compound; space group; system; experimental value; theory; remark; result
Ni2Co5Ge4; P3m1; -; -; DFT-PBEsol; -; "density of states N(E) averaged over approximately E_F ± 0.4 eV 0.918 states/eV per atom; degree of spin polarisation around E_F -26.62 %; largest local spin magnetic moment μ_spin 1.097 Bohr magnetons"
ZnHg4Se2Te3(100) slab; Imm2; 8.9 Å film; -; DFT-PBEsol; -; electron affinity (EA) 4.4 eV
SrSiAs2; -; (110) film, about 10 Å thick (on the ordered crystal's own axes), with Sb for the outermost As; -; DFT-PBEsol; -; "average nearest-neighbour interatomic distance 2.537 Å; thickness excluding van der Waals radii 9.418 Å; nearest-neighbour separation between a substitutional atom and the host film 2.439 Å"
Pb2CGe(11-20) slab; R3m; 6.1 Å film; -; DFT-PBEsol; -; workfunction 3.4 eV
Cu2Pt3Fe4; C2/m; -; -; DFT-r2SCAN; doubtful: it includes the strain energy of another functional's geometry; ΔE_f -0.2 eV atom⁻¹
MoNb2Zr(110) slab; P4/mmm; 4.6 Å film; -; HSE03; -; calculated electronic band gap 0.0 eV
Mg6FePd5In2; P1; close pair; -; SOGGA; doubtful: it includes the strain energy of another functional's geometry; pair binding energy (negative = bound) -0.362 eV
TaKO3; Pm-3m; S replacing O, 1 in 24; undoped TaKO3 (perovskite, Pm-3m): band gap = 3.5 eV; optB88-vdW; -; "calculated largest E_g near the Fermi energy 1.883 eV; calculated E_LUMO − E_HOMO 1.883 eV"
TaO2I; Cmcm; sheet, 2 layers; -; HSE06+D3; -; electron affinity (EA) 4.6 eV
La2Ni2Zn; Immm; (100) surface, 4.3 Å film; -; DFT-PBEsol; -; workfunction 2.9 eV
Fe3MoHf2; R-3m; neutral Mo antisite on the Fe site, 24-atom cell, from the pure elements; -; DFT-r2SCAN; not the ground state; defect formation energy 0.1 eV
AlIn2P3(010) slab; Cm; 6.1 Å film; -; HSE12; -; electron affinity (EA) 4.6 eV
Pb6SeS5; P-62m; -; -; MACE-MPA-0 (machine-learned potential); -; highest zone-center phonon frequency of the computed cell 208.1 1/cm
SnGe5SSe5; Pm; P substituting for Se (site 5 of 5), 1 in 10; -; mBEEF; doubtful: it includes the strain energy of another functional's geometry; substitution energy 0.8 eV
CuPt3Co2(101) slab; P4/mmm; 5.2 Å film; -; DFT-HSE06; doubtful; workfunction 4.8 eV
RbICl; Cmcm; -; -; r2SCAN+rVV10; -; V/N 42 Å³ per atom
SrPtIn4; Cmcm; -; -; DFT-HSE06; -; calculated electronic band gap 0.0 eV
ScZr2P; Cmcm; (001) surface, 12.5 Å film; -; DFT-r2SCAN; -; "average nearest-neighbour interatomic distance 2.668 Å; distance between the top and bottom atomic planes of the slab 11.57 Å; shortest nearest-neighbor distance 2.584 Å"
Cd2OS(010) slab; Cm; 5.8 Å film; -; DFT-HSE06; -; calculated electronic band gap 2.3 eV
Sn3Zr2Se10; C2/m; sheet, 1 layer; -; DFT (LDA); -; calculated electronic band gap 0.5 eV
BiPdBaSb; Cmcm; -; -; DFT-HSE06; -; density of states N(E) averaged over approximately E_F ± 0.2 eV 0.279 states/eV per atom
Cu2TeSe3(010) slab; Cc; 5.7 Å film; -; TM; -; ionization potential 4.8 eV
HfZrTiS4Se2; Cm; -; -; HSE06+D3; -; calculated electronic band gap 1.0 eV
La8Ge3AsTe4; R-3m; Se replacing Te (site 2 of 2), 1 in 8; -; DFT-PBEsol; -; density of states N(E) averaged over approximately E_F ± 0.4 eV 0.295 states/eV per atom